DFT results

| Formula | Case | Method | Remark | Lower bound of log₁₀(rA/rB) with A = Cu(111) and B = fluorinated HfO2 at 150 °C | Lower bound of log₁₀(rA/rB) with A = Cu(111) and B = fluorinated HfO2 at 250 °C | Lower bound of log₁₀(rA/rB) with A = Cu(111) and B = fluorinated HfO2 at 350 °C | Upper bound of lg(r(Cu(111))/r(F-terminated HfO2)) at T = 150 °C | Upper bound of lg(r(Cu(111))/r(F-terminated HfO2)) at T = 250 °C | Upper bound of lg(r(Cu(111))/r(F-terminated HfO2)) at T = 350 °C |
|---|---|---|---|---|---|---|---|---|---|
| bare Cu(111) vs. amorphous HfO2 at an F density of 6.7 nm⁻² | initial uptake of HfCl4 with no inhibitor, precursor at 10 Pa | transition-state theory on optB88-vdW//r²SCAN+rVV10 (no better than guessing on published processes) | r2SCAN+rVV10 missed its lab check on sticking probabilities; first steps on ideal surfaces, not a film's selectivity; one patch of a glass that a learned potential made; the limits are for a further step that takes 1 s or no time; the slab has a lower form; this approach missed its lab check on selectivity; uptake on fluorinated HfO2 may be too high | -8.1 | -9.6 | -10.6 | 0.0 | 2.2 | 4.7 |